Calculations on a Mo-for-Hf substitution in baddeleyite-type hafnium oxide (spin state with total moment 0 μB for defect charge +2 and 1 μB for defect charge +1) with r²SCAN (remark: such values missed their lab check) yield a relaxation energy (charge +2, from the geometry of charge +1) of 0.80 eV, a Huang Rhys factor (charge +2, from the geometry of charge +1) of 16, an effective phonon energy (charge +2, along the +2/+1 configuration coordinate) of 41 meV, a relaxation energy (charge +1, from the geometry of charge +2) of 0.87 eV, a Huang Rhys factor (charge +1, from the geometry of charge +2) of 17 and an effective phonon energy (charge +1, along the +2/+1 configuration coordinate) of 42 meV.